Simulation summary

| crystal | symmetry | system | theory | remark | maximum PF/τ at room temperature [×10¹⁰ W/(m K² s)] | maximum PF/τ at 600 K [×10¹⁰ W/(m K² s)] | maximum PF/τ at 900 K [×10¹⁰ W/(m K² s)] |
|---|---|---|---|---|---|---|---|
| ordered Ge0.25Si0.75O2 | P3221 | positive charge carriers (holes) | r2SCAN with spin–orbit coupling | The holes are so heavy that they may hop rather than move in bands, which the calculation assumes | 8.9 | 12 | 12 |
| SbAsTe3 | C2/m | positive charge carriers (holes) | r2SCAN with spin–orbit coupling | The undoped crystal's own electrons and holes change the coefficient by 10 μV/K or more up to 10¹⁸ per cm³ at 300 K, up to 10¹⁹ at 600 K and up to 10²⁰ at 900 K, and the second set's often at heavier doping and lower temperature too. Those values, of which some even have their sign reversed, hang on the gap, and on giving electrons and holes the same relaxation time. r2SCAN usually makes a gap too narrow. HSE06 gives these bands a gap of 0.35 eV | 15 | 37 | 57 |
| 2H-tin(IV) sulfide | - | positive charge carriers (holes) | HSE06 with spin–orbit coupling | - | 38 | 91 | 130 |
| Sr3Ga3Ge2SbO14 | P321 | n-type conduction | HSE06 with spin–orbit coupling | - | 2.6 | 7.1 | 13 |